{"formula": "4H-SiC(0001), with one H on each top Si atom, after adsorbing 1.0 HCl per nm²", "case": "cell area 0.98 nm²", "xc": "r2SCAN+rVV10", "remark": "a rebuilt layer, which a real surface needn't reach; on the hexagonally stacked one of this polytype's two terraces", "mean Bader charge before modification of surface Si bonded to 1 Cl of the added atoms [e]": 2.87, "final-state mean Bader charge of surface silicon bonded to 1 added Cl [e]": 2.92, "initial mean bond distance to back-bonded C neighbours, intact bonds, for surface Si that takes up 1 added Cl [Å]": 1.879, "final mean length of surviving Si–C back bonds at surface Si coordinated by 1 added Cl [Å]": 1.867}
{"formula": "Al3Ta(110)-Al surface carrying an atomic Br adlayer", "case": "A = 1.4 nm²", "xc": "RPBE//rev-vdW-DF2", "remark": "not checked against measurements; the surface itself rearranges; at best metastable in rev-vdW-DF2; may be far too high, as forms that rebuild the surface were set aside", "average formation energy per adsorbate at a coverage of 9.3 nm⁻², relative to gas-phase Br2 [eV]": -1.27}
{"formula": "In-doped wurtzite GaN with In on 16.7% of cation sites", "case": "(0001) growth plane, -2% biaxial strain, disorder represented by a single quasi-random Ga40In8N48 supercell", "xc": "DFT-r2SCAN", "remark": "the same calculation in r2SCAN+rVV10 missed its lab check", "in-plane optical dielectric constant (perpendicular to c)": 5.56, "extraordinary component of the high-frequency dielectric tensor, E ∥ c": 5.91}
{"formula": "the reaction Rh(cyclo[CCHCHCHCH])(CH2CHCHCH2)* → Rh(CH2CHCHCH2)* + cyclo[CCHCHCHCH]* on Rh(111)", "xc": "rev-vdW-DF2", "d(Rh–C) at the transition state for the bond being cleaved [Å]": 2.98, "magnitude of the TS imaginary frequency with the slab atoms held fixed [cm-1]": 67, "total net Bader charge of the adsorbed species in the TS geometry [e]": -0.36, "zero-point energy correction to the forward activation energy [eV]": -0.06}
{"formula": "Al3Ti", "sg": "I4/mmm", "case": "antisite Al on the Ti sublattice (Al_Ti), Strukturbericht D0_22", "xc": "PBEsol + defect scattering theory", "remark": "not checked against measurements", "Δρ_0,avg/c in the dilute limit [μΩ cm per at.%]": 28.7}
{"formula": "interfacial Cu at coincident Ru(0001)/low-quartz SiO2(0001) (O-terminated)", "case": "substitutional at the most loosely packed Ru site, 0.82 nm² per solute, 13:4 supercell matching, rotation 13.9°, in-plane strain in SiO2 of -0.9% and -0.9%", "xc": "DFT-r2SCAN", "remark": "not checked against measurements; an idealized interface, with no sites tried inside the SiO2", "dopant or impurity segregation energy, bulk Ru substitutional site as zero (negative if trapped) [eV]": -0.93}
{"formula": "amorphous multicomponent oxide with In, Ga and Zn cations in a mole ratio of 2:3:1", "case": "O atom (bonded to 1 In, 1 Ga and 2 Zn; 3.20 Å from the defect) at an O vacancy holding one H (charge -1; as H on metal; the missing O was bonded to 1 In, 2 Ga and 1 Zn; nearest metals Zn at 1.5 Å, Ga at 1.8 Å, Ga at 2.1 Å, Zn at 2.6 Å and In at 3.6 Å)", "xc": "LAK on r2SCAN geometries", "remark": "such values missed their lab check; a learned potential made the glass; metals trap two of the electrons, and in HSE06 such forms are almost never as stable as charge +1", "¹⁷O QCC (C_Q) [MHz]": 4.35}
{"formula": "InGaZnO4 quenched into the amorphous state at 270 K ps⁻¹", "case": "O atom (bonded to 2 In and 2 Ga; 3.72 Å from the defect) at interstitial H (charge -1; as a hydroxyl; nearest metals Ga at 2.5 Å, Zn at 2.6 Å, Zn at 2.7 Å, In at 2.7 Å and Zn at 2.8 Å)", "xc": "LAK on r2SCAN geometries", "remark": "such values missed their lab check; a learned potential made the glass; it may ionize in a larger cell; metals trap two of the electrons, and in HSE06 such forms are almost never as stable as charge +1; includes a lasting rearrangement of the glass", "¹⁷O QCC (C_Q) [MHz]": 4.05}
{"formula": "OH-terminated amorphous HfO2 (6.7 OH nm⁻²)", "case": "C6H6 adsorbed, supercell area of 1.19 nm²", "xc": "r2SCAN+rVV10", "remark": "not checked against measurements; one patch of a glass that a learned potential made", "energy of molecular adsorption, with negative values meaning bound [eV]": -0.73}
{"formula": "methylated a-SiO2 (SiOCH model) with 2.8 Si-CH3 and 1.4 OH per nm²", "case": "reaction Ru(tmm)(CO)3 → Ru(tmm)(CO)2* + CO (Ru(tmm)(CO)3 = tricarbonyl(trimethylenemethane)ruthenium), supercell area of 1.45 nm²", "xc": "HSE06-D3(BJ)//r2SCAN+rVV10", "remark": "r2SCAN+rVV10 missed its lab check on barriers; one patch of a glass that a learned potential made; the slab may have a lower form", "activation energy E_a referenced to the adsorbed state [eV]": 1.85, "transition-state energy relative to the separated reactants [eV]": 1.16}
{"formula": "clean Mo(110)", "case": "C atom (in C6H16NSi; bonded to 3 H and C; one of 4 alike) of reacted SiH3(NiPr2) (split into C6H16NSi (on Mo) and H (on Mo)), adsorption density 0.89 nm⁻²", "xc": "r2SCAN on r2SCAN+rVV10 geometries", "remark": "other products may be lower; a charge-transfer final state, so the main line may lie higher", "q_Bader(C) with the core hole (hole charge included) [e]": -1.10, "Bader electrons gained by the adsorbate upon core-hole creation (overestimates the charge transfer)": 0.47}
{"formula": "gaseous SnH3Et", "case": "name: ethyltrihydridotin", "xc": "PBE0-D3(BJ)//ωB97X-D3(BJ)", "remark": "not checked against measurements", "first vertical ionization energy [eV]": 9.81, "adiabatic ionisation potential (AIP) for forming the cation as weakly bound fragments [eV]": 8.45}
{"formula": "bare Ge(001)-2×1 surface", "case": "reaction PH3(g) → PH2* + H* (dissociative adsorption; PH2 goes to the Ge atom and H to the P atom) at the two atoms of one dimer (bare Ge and bare P), surface supercell of 2.56 nm²", "xc": "transition-state theory on r2SCAN+rVV10", "remark": "this method missed its lab check on barriers", "log10 of the number of barrier crossings per second per free site from the gas at 1 Torr, 300 °C": 2.6, "log10 of the number of barrier crossings per second per free site from the gas at 1 Torr, 400 °C": 2.6, "log10 of the number of barrier crossings per second per free site from the gas at 1 Torr, 500 °C": 2.6}
{"formula": "solution-phase equilibrium [TeO(HO2)(OH)4]⁻ ⇄ [TeO2(HO2)(OH)3]²⁻ + H⁺ (solvent: water)", "case": "ligand, in any protonation state: peroxide", "xc": "LC-ωPBE-D3(BJ)/SMD//B3LYP-D4 with no outer waters and a literature proton hydration energy", "remark": "the same calculation in ωB97M-V/SMD missed its lab check; the method's mean absolute error on like measurements is 4.1 log units", "pKa (25 °C)": 13.7}
{"formula": "clean NiAl (110) facet", "case": "inhibitor layer of aniline (bound by aniline → C6H6N* + ½ H2), supercell area of 0.92 nm²", "xc": "RPBE//r2SCAN+rVV10", "remark": "r2SCAN+rVV10 missed its lab check on layers' densities and losses", "saturation coverage θ_sat (filled until no sites remain or further molecules gain over 0.5 eV less than the first) [molecules per nm²]": 4.3}
{"formula": "bcc Nb", "case": "vacancy-assisted diffusion of substitutional Al on Nb sites, path: the lowest for long-range travel", "xc": "RPBE", "remark": "an unconfirmed saddle", "migration barrier [eV]": 0.66}
{"formula": "W at the coincidence interface of Cu(111) with bcc Ta(110)", "case": "one solute per 0.78 nm² of interface, lattice-matched at 14:10 surface cells with a 10.2° twist, mismatch strain of 3.1% and -2.7% taken up by Ta", "xc": "DFT-r2SCAN", "remark": "not checked against measurements; an idealized interface, with no sites tried inside the Ta; the conductor would break within itself first", "surface segregation energy, substitutional solute in bulk Cu to the Cu fracture surface, negative if bound [eV]": -0.12}
{"formula": "electron-induced dipolar dissociation of gaseous AlHBr2 into H⁻ and AlBr2⁺", "xc": "ωB97M-V//ωB97X-D3(BJ)", "remark": "not checked against measurements", "thermodynamic threshold energy at 0 K [eV]": 10.26}
{"formula": "amorphous In-Ga-Zn oxide (In:Ga:Zn = 4:1:1)", "case": "O atom (neighbours In at 2.12 Å (which has 5 O), In at 2.17 Å (6 O), In at 2.23 Å (5 O), In at 2.24 Å (6 O); 2.74 Å from the defect) at an O vacancy (charge +1; the missing O was bonded to 4 In; nearest metals In at 2.2 Å, In at 2.2 Å, In at 2.3 Å, In at 2.7 Å and In at 3.8 Å)", "xc": "DFT-r2SCAN", "remark": "a learned potential made the glass; it may ionize in a larger cell; this form is never the stable one in HSE06", "local s spin magnetization inside the PAW sphere [electrons]": 0.009, "atomic p spin population (PAW sphere) [electrons]": 0.046}
{"formula": "interstitial H in amorphous In-Zn oxide (In:Zn = 1:1)", "case": "162-atom sample no. 1, Fermi level at the conduction band minimum, against ½H2", "xc": "DD-PBE0", "remark": "a learned potential made the glass; not checked against measurements", "formation energy at the most stable site in charge state +1 [eV]": -0.94, "most-stable-site formation energy (charge -1, only hydridic H counted at -1) [eV]": 0.64}
{"formula": "gaseous Pt(CO)2", "case": "name: dicarbonylplatinum", "xc": "binary-encounter-Bethe (BEB) theory on Hartree-Fock orbitals with an ωB97M-V threshold", "remark": "not checked against measurements; Hartree-Fock's electronic state may differ from DFT's", "k_ion (Maxwellian electrons, k_BT = 2 eV) [m³/s]": 4.1e-16, "k_ion (Maxwellian electrons, k_BT = 3 eV) [m³/s]": 2.8e-15, "k_ion (Maxwellian electrons, k_BT = 5 eV) [m³/s]": 1.6e-14, "k_ion (Maxwellian electrons, k_BT = 10 eV) [m³/s]": 7.7e-14}
{"formula": "van der Waals stack of two oppositely oriented HfS2 monolayers in the AbC AcB arrangement", "case": "P_⊥ = 8 GPa, sites bottom → top, anions uppercase", "xc": "rev-vdW-DF2 with spin-orbit coupling", "remark": "not checked against measurements", "energy of the valence band top at the Gamma point measured from the vacuum level above [eV]": -6.391, "layer-resolved VBM weight (layer 1, numbered bottom to top) [%]": 48, "layer-resolved VBM weight (layer 2, numbered bottom to top) [%]": 52, "conduction band edge at M with respect to the vacuum level above the slab [eV]": -5.354, "wavefunction weight on layer 1 from the bottom at the conduction band edge E_c [%]": 55, "wavefunction weight on layer 2 from the bottom at the conduction band edge E_c [%]": 45}
{"formula": "the reaction AlCl3* + CoCl2* → AlCl4* + CoCl* on Al/Co-terminated CoAl(110)", "xc": "optB88-vdW//rev-vdW-DF2", "remark": "the same calculation in rev-vdW-DF2 missed its lab check; only an estimate, as no saddle converged", "barrier height from the separately adsorbed reactants [eV]": 1.10}
{"formula": "antipolar o-ZrO2 (Pbca) with Sn substituted at 6.25% of the cation sites", "case": "fully relaxed, single Zr30Sn2O64 SQS", "xc": "DFT-r2SCAN", "remark": "not checked against measurements", "shortest axis of the pseudocubic unit cell [Å]": 5.043, "intermediate edge length of the pseudocubic cell [Å]": 5.096, "pseudocubic long-axis length [Å]": 5.265}